Computed values

We ran r2SCAN+rVV10 on a neutral Si atom on In's site in clean InAs(110) (1.57 nm² cell) and found that its mean Si–host bond length with Si in the top atomic layer is 2.38 angstrom, its bond length averaged over all bonds from a second-atomic-layer Si atom to the host lattice is 2.39 angstrom, its mean Si–host bond distance with Si in the 3rd atomic layer is 2.41 angstrom, its average Si bond length to host neighbours, 4th atomic layer is 2.42 angstrom and its average bond length between a Si atom in the sixth atomic layer and its host neighbors is 2.43 angstrom.